DFT results

At the the study of adsorption in BEEF-vdW (on RPBE's structures) level, the (010) Sr₃Al₃Si₂ surface (Cmcm) shows a spread of the adsorption energy of Cl over BEEF-vdW's ensemble of 0.30 eV.
According to the study of adsorption in BEEF-vdW (on RPBE's structures), the (112) YNiAl₄ surface (Cmcm) has a spread of the adsorption energy of Cl over BEEF-vdW's ensemble of 0.18 eV.
According to the study of adsorption in BEEF-vdW (on RPBE's structures), the (10-1) Ti₂NbC₂ surface (C2/c) has a spread of the adsorption energy of Cl over BEEF-vdW's ensemble of 0.27 eV.
According to the study of adsorption in BEEF-vdW (on RPBE's structures), the (010) η2-CuAl surface (slab: large) has a spread of the adsorption energy of Cl over BEEF-vdW's ensemble of 0.19 eV, a spread of the adsorption energy of OH over BEEF-vdW's ensemble of 0.29 eV and a spread of the adsorption energy of Cl less that of OH over BEEF-vdW's ensemble of 0.14 eV.
At the the study of adsorption in BEEF-vdW (on RPBE's structures) level, the (0001) HoNiCu₄ surface (P-6m2) (slab: large) shows a spread of the adsorption energy of Cl over BEEF-vdW's ensemble of 0.16 eV, a spread of the adsorption energy of OH over BEEF-vdW's ensemble of 0.22 eV and a spread of the adsorption energy of Cl less that of OH over BEEF-vdW's ensemble of 0.12 eV.
At the the study of adsorption in BEEF-vdW (on RPBE's structures) level, the (110) DyCuIn surface (F-43m) (slab: large) shows a spread of the adsorption energy of Cl over BEEF-vdW's ensemble of 0.18 eV, a spread of the adsorption energy of OH over BEEF-vdW's ensemble of 0.27 eV and a spread of the adsorption energy of Cl less that of OH over BEEF-vdW's ensemble of 0.13 eV.